amorphous oxide with a metal composition of In:Ga:Zn = 3:1:2, O atom (bonded to 2 In and 2 Zn; 3.99 Å from the defect) at an O vacancy (charge 0; the missing O was bonded to 2 In and 1 Ga; nearest metals In at 1.7 Å, In at 1.9 Å, Ga at 2.3 Å, In at 3.3 Å and In at 3.7 Å) by HSE06 on r²SCAN geometries (remark: such values missed their lab check; a learned potential made the glass; it may ionize in a larger cell; the sign means little, as η is near 1) -> C_Q(¹⁷O) -2.08 MHz
α-cristobalite SiO2(101) surface with 4.9 single silanol groups per nm², Si atom (in a molecule with no bond to the surface; bonded to 2 H and 2 N) of intact adsorbed SiH2(NEt2)2, at a coverage of 0.61/nm² by HSE06 ΔSCF on r²SCAN+rVV10 geometries (remark: its lab check passed, but had no case like this) -> BE(Si 2p3/2) relative to E_vac of the surface prior to adsorption (single-line experimental calibration) 106.64 eV, ΔBE(Si 2p3/2) vs. the substrate peak -2.05 eV
a-HfO2 (6.7 OH/nm²), reaction C6H11O* + H2 → C6H12O + H* at a full inhibitor layer of 3-hexyne (bound by hexyne + H* → C6H11*; 2.5 per nm²), 1.19 nm² surface unit cell by ωB97M-V//r²SCAN+rVV10 (remark: r2SCAN+rVV10 missed its lab check on layers' densities and losses; a lower path may exist; one patch of a glass that a learned potential made; the reference surface relaxed to a lower form) -> ΔE‡ relative to the separated reactants 1.72 eV
amorphous ternary oxide containing gallium and zinc in a mole ratio of 1 to 5, Zn atom (bonded to 4 O; 3.53 Å from the defect) at interstitial H (charge -1; as H on metal; nearest metals Zn at 1.6 Å, Zn at 2.7 Å, Zn at 2.8 Å, Zn at 3.0 Å and Zn at 3.2 Å) by LAK on r²SCAN geometries (remark: such values missed their lab check; a learned potential made the glass; usually not the lowest form at this charge; includes a lasting rearrangement of the glass) -> ⁶⁷Zn NMR quadrupolar coupling parameter C_Q 17.6 MHz
amorphous oxide with a metal composition of In:Ga:Zn = 2:1:1, O atom (bonded to 2 In and 1 Ga; 2.81 Å from the defect) at an O vacancy (charge +2; the missing O was bonded to 3 In and 1 Zn; nearest metals In at 2.2 Å, In at 2.2 Å, In at 2.4 Å, Zn at 2.9 Å and In at 3.6 Å) by r2SCAN (remark: such values missed their lab check; a learned potential made the glass; includes a lasting rearrangement of the glass) -> C_Q(¹⁷O) 4.24 MHz, asymmetry parameter η of the electric field gradient tensor 0.43
the gas-phase dissociative ionization e⁻ + SiMe2(NEtMe) → SiMe2 + NEtMe⁺ (rearranged) + 2 e⁻ by B2GP-PLYP-D3(BJ)//ωB97X-D3(BJ) (remark: not checked against measurements) -> minimum energy thermochemically required for the reaction at 0 K 8.11 eV
one He atom on free-standing monolayer h-BN with a six-atom hole (one ring) whose 6 rim atoms each carry one H by HSE06-D3(BJ) on r²SCAN+rVV10 geometries (remark: r2SCAN+rVV10 missed its lab check on the few such cases measured; partly strain, at r2SCAN+rVV10's lattice constant) -> ETS − E_sheet − E_gas for permeation 0.51 eV, activation energy for permeation from the physisorbed state 0.52 eV
Al at the [1-10] Σ19 (116) symmetric tilt grain boundary in bcc Mo, preferred segregation site, areal solute density 1/0.61 nm⁻² by r2SCAN -> solute-to-nearest-Mo distance for the Al solute 2.57 Å, Bader charge of solute Al 1.18 e, Voronoi volume of the Al solute 14.4 Å³
intermediate for Si-O bond breaking in SiO2 wet etching by aqueous F⁻ (cluster model Si(OH)3-OSiH3), 2 further explicit waters, etchant at 1 mol/L, associative path; at this point: adduct by ωB97M-V/SMD//B3LYP-D4 -> Wiberg bond index of the Si–O bond to the leaving group 0.53, central Si atomic charge (IAO) 1.90 e, IAO charge q(O) of the leaving atom -1.02 e, WBI of the newly formed Si–F bond 0.46
aqueous-phase deprotonation [In(NH3)(H2O)5]³⁺ → [In(NH3)(OH)(H2O)4]²⁺ + H⁺ by DLPNO-CCSD(T)/CBS//B3LYP-D4 plus ωB97M-V/SMD solvation with no outer waters and a literature proton hydration energy (remark: the same calculation in ωB97M-V/SMD missed its lab check; the method's mean absolute error on like measurements is 4.4 log units) -> dissociation constant (pKa, 25 °C) 0.3
gas-phase dissociative electron attachment e⁻ + InMe2(NMe2) → InMe2 + NMe2⁻ by B2GP-PLYP-D3(BJ)//ωB97X-D3(BJ) (remark: not checked against measurements) -> minimum energy thermochemically required for the reaction at 0 K 2.26 eV
amorphous ternary oxide containing indium and zinc in a mole ratio of 1 to 2, O atom (neighbours Zn at 1.91 Å (which has 4 O), Zn at 1.95 Å (3 O), Zn at 1.97 Å (4 O), Zn at 2.11 Å (4 O); 2.5 Å from the defect) at an O vacancy holding two H (charge +1; as two H on metals; the missing O was bonded to 1 In and 3 Zn; nearest metals Zn at 1.7 Å, In at 1.9 Å, Zn at 2.2 Å, Zn at 2.7 Å and In at 3.2 Å) by r2SCAN (remark: a learned potential made the glass; this form is never the stable one in HSE06) -> local s spin magnetization inside the PAW sphere 0.003 electrons, spin-up minus spin-down p occupancy of the atom's PAW sphere 0.076 electrons
amorphous In-Zn oxide (In:Zn = 1:3), O atom (bonded to 1 In and 3 Zn; 3.73 Å from the defect) at interstitial H (charge -1; as a hydroxyl; nearest metals Zn at 2.2 Å, In at 2.4 Å, Zn at 2.5 Å, In at 2.6 Å and Zn at 2.6 Å) by r2SCAN (remark: not checked against measurements; a learned potential made the glass; it may ionize in a larger cell; metals trap two of the electrons, and in HSE06 such forms are almost never as stable as charge +1; includes a lasting rearrangement of the glass; without the cell's charged background, about 0.2 eV higher per unit of positive charge; with the core hole its sign may differ) -> initial-state O 1s core-level binding energy shift relative to the O average in the defect-free film -0.03 eV, O 1s BE shift (initial state only, same atom, defective minus pristine) -0.09 eV
CO2 on the bare nickel (111) surface, adsorbed as the whole molecule, 1.20 per square nanometre by r²SCAN+rVV10 -> adsorption-induced deformation energy of the surface 0.20 eV, E(adsorbate in adsorbed geometry) − E(relaxed free adsorbate) 2.78 eV, interaction energy (E_int) of the distorted fragments, adsorbate and surface -3.24 eV, non-local dispersion part of the adsorption energy -0.26 eV, change in zero-point energy upon adsorption -0.03 eV, highest harmonic wavenumber of the adsorbate 1483 cm-1
lanthanum-doped GaN, hexagonal BN-like polymorph with planarity enforced, 33.3% cation-site doping, epitaxially strained to the (0001) plane of the wurtzite phase at +1% biaxial strain, single Ga32La16N48 SQS by r²SCAN+rVV10 (remark: not checked against measurements) -> lattice parameter a 3.466 Å, unit-cell parameter c 5.830 Å
In4AsP3 (P-43m), interstitial Ta, chemically ordered alloy by HSE06 (remark: a lower state may be missing; a charge may not be stable; this method missed its lab check) -> most positive stable charge 5 e